Calculations on Ni7Fe2 [No. 189] with PET-OMat-S (machine-learned potential) yield a Voigt–Reuss–Hill shear modulus of 66.79 GPa, an isotropic Young's modulus in the Voigt–Reuss–Hill (VRH) scheme of 179.7 GPa, an elastic modulus C11 of 323.9 GPa, an elastic modulus C12 of 157.0 GPa, an elastic modulus C13 of 106.5 GPa and an elastic modulus C33 of 351.1 GPa.

Calculations on Au5Co [No. 123] with EAM (force field) yield a Voigt–Reuss–Hill shear modulus of 33.75 GPa, an isotropic Young's modulus in the Voigt–Reuss–Hill (VRH) scheme of 95.03 GPa, an elastic modulus C11 of 229.4 GPa, an elastic modulus C12 of 132.1 GPa, an elastic modulus C13 of 159.8 GPa and an elastic modulus C33 of 186.4 GPa.